First-principles data

NbTlI3Br2Cl (P1), wavelength: 2090 | at 2090 nm, r²SCAN carried to HSE06's gap by Miller's rule | maximum phase-matched effective nonlinear coefficient at 2090 nm 92.38 pm/V | phase-matched second-harmonic figure of merit d_eff²/n³ at a fundamental wavelength of 2090 nm 469.72 pm²/V² | orientationally averaged second-order non-linear coefficient d for a 2090 nm pump 93.69 pm/V | d_max at 2090 nm for E(2ω) ∥ E(ω) 135.67 pm/V
GaSbSeS2 (Cmc2_1), wavelength: 2090 | at 2090 nm, r²SCAN carried to HSE06's gap by Miller's rule | maximum phase-matched effective nonlinear coefficient at 2090 nm 23.90 pm/V | phase-matched second-harmonic figure of merit d_eff²/n³ at a fundamental wavelength of 2090 nm 27.38 pm²/V² | orientationally averaged second-order non-linear coefficient d for a 2090 nm pump 29.62 pm/V | d_max at 2090 nm for E(2ω) ∥ E(ω) 42.69 pm/V